formula & case & functional & remark & result \\
\hline
substrate-free ZrO$_{2}$ film 8 cation layers thick, cut parallel to the ($\bar{1}$01) plane of the monoclinic P21/c crystal & 1 O per face in a 35 Å² surface unit cell, each replaced with 2 F & r²SCAN+rVV10 & not checked against measurements & effective coordination number in cation layer 1 (counted from the surface, mean of both faces) 5.6; effective coordination number in cation layer 2 (counted from the surface, mean of both faces) 6.7; effective coordination number in cation layer 3 (counted from the surface, mean of both faces) 6.7; effective coordination number in cation layer 4 (counted from the surface, mean of both faces) 6.7 \\
freestanding Hf$_{0.5}$Zr$_{0.5}$O$_{2}$ membrane with (001) faces and 6 cation layers, derived from the polar oIII polymorph (Pca2_1) & c-axis polarization, Hf and Zr occupying alternate planes, 1×2 lateral cell, adsorbed F⁻ on the positive face and F on O sites on the negative face, each at a coverage of 1 per 53 Å² & r²SCAN+rVV10 & not checked against measurements & effective coordination number in cation layer 1 (counted from the polarization's positive face) 5.2; effective coordination number in cation layer 2 (counted from the polarization's positive face) 6.7; effective coordination number in cation layer 3 (counted from the polarization's positive face) 6.4; effective coordination number in cation layer 4 (counted from the polarization's positive face) 6.6; effective coordination number in cation layer 5 (counted from the polarization's positive face) 6.6; effective coordination number in cation layer 6 (counted from the polarization's positive face) 5.2 \\
freestanding HfO$_{2}$ membrane with (111) faces and 5 cation layers, derived from the polar oIII polymorph (Pca2_1) & polar c axis, 1 O adsorbed as peroxide per 45 Å² cell on each surface & r²SCAN+rVV10 & not checked against measurements & effective coordination number in cation layer 1 (counted from the polarization's positive face) 6.2; effective coordination number in cation layer 2 (counted from the polarization's positive face) 6.6; effective coordination number in cation layer 3 (counted from the polarization's positive face) 6.6; effective coordination number in cation layer 4 (counted from the polarization's positive face) 6.6; effective coordination number in cation layer 5 (counted from the polarization's positive face) 6.1 \\